{"compound": "Ga₄NP₃", "space_group": "P-43m", "method": "DFT-PBEsol", "mixing energy relative to GaP and GaN in the F-43m structure [meV atom⁻¹]": 153.2}